| formula | space group | functional | remark | result |
|---|---|---|---|---|
| RbLiSe | P4/nmm | r²SCAN and r²SCAN+rVV10 | - | electronic permittivity 3.78; ionic permittivity 3.86; refractive index 1.94; birefringence 0.046; reflectance below the gap 0.103; electronic polarisability 8.95 Å³ per formula unit |
| Cu2CdSiSeS3 | Cm | hybrid DFT (HSE06) | - | electronic permittivity 6.35; refractive index 2.52; birefringence 0.042; reflectance below the gap 0.186; electronic polarisability 24.3 Å³ per formula unit |
| F10Hf2Sr | C2/c | DFT (r2SCAN) | - | electronic permittivity 2.24; ionic permittivity 5.63; refractive index 1.50; birefringence 0.013; reflectance below the gap 0.039; electronic polarisability 13.2 Å³ per formula unit |
| O2Sb2Se3Sr2 | C2/m | DFT (r2SCAN) | has imaginary modes | electronic permittivity 9.79; refractive index 3.13; birefringence 1.537; reflectance below the gap 0.266; electronic polarisability 38.4 Å³ per formula unit; highest polar longitudinal frequency 634 cm-1 |
| Ba2GeTe2F2 | P-4m2 | r²SCAN and r²SCAN+rVV10 | - | electronic permittivity 6.47; ionic permittivity 9.76; refractive index 2.54; birefringence 0.446; reflectance below the gap 0.190; electronic polarisability 31.1 Å³ per formula unit |
| CuO12Ru2Sr6 | C2/m | hybrid DFT (HSE06) | - | electronic permittivity 4.93; refractive index 2.22; birefringence 0.128; reflectance below the gap 0.143; electronic polarisability 39.2 Å³ per formula unit |
| GeNaNbO5 | P21/c | DFT (r2SCAN) | - | electronic permittivity 3.78; ionic permittivity 11.3; refractive index 1.94; birefringence 0.099; reflectance below the gap 0.103; electronic polarisability 11.8 Å³ per formula unit |
| PS2ScSe2 | P-1 | r²SCAN and r²SCAN+rVV10 | - | electronic permittivity 6.09; ionic permittivity 3.14; refractive index 2.47; birefringence 0.487; reflectance below the gap 0.179; electronic polarisability 21.6 Å³ per formula unit |
| F5PdY | P-1 | hybrid DFT (HSE06) | - | electronic permittivity 2.28; refractive index 1.51; birefringence 0.133; reflectance below the gap 0.041; electronic polarisability 8.24 Å³ per formula unit |
| C4CsKN4Ni | C2/c | hybrid DFT (HSE06) | - | electronic permittivity 2.47; refractive index 1.57; birefringence 0.176; reflectance below the gap 0.049; electronic polarisability 16.8 Å³ per formula unit |
| FeNa4O4 | P-1 | r²SCAN+U and HSE06 | - | electronic permittivity 3.06; ionic permittivity 4.85; refractive index 1.75; birefringence 0.162; reflectance below the gap 0.074; electronic polarisability 11.5 Å³ per formula unit |
| Na3ErV2O8 | P21/c | DFT (r2SCAN) | has imaginary modes | electronic permittivity 3.24; refractive index 1.80; birefringence 0.051; reflectance below the gap 0.082; electronic polarisability 19.3 Å³ per formula unit; highest polar longitudinal frequency 969 cm-1 |
| GeO8Ti3 | C222 | DFT (r2SCAN) | - | electronic permittivity 5.42; ionic permittivity 22.3; refractive index 2.33; birefringence 0.021; reflectance below the gap 0.159; electronic polarisability 19.1 Å³ per formula unit |
| Cu3SeTe3V | R3m | DFT (r2SCAN) | - | electronic permittivity 9.57; ionic permittivity 0.64; refractive index 3.09; birefringence 0.092; reflectance below the gap 0.262; electronic polarisability 35.0 Å³ per formula unit |
| Ba2ClN | R-3m | r²SCAN and r²SCAN+rVV10 | - | electronic permittivity 4.73; ionic permittivity 30.2; refractive index 2.18; birefringence 0.160; reflectance below the gap 0.137; electronic polarisability 14.4 Å³ per formula unit |
| AlNaP2S6 | Fdd2 | hybrid DFT (HSE06) | - | electronic permittivity 4.12; refractive index 2.03; birefringence 0.290; reflectance below the gap 0.116; electronic polarisability 28.7 Å³ per formula unit |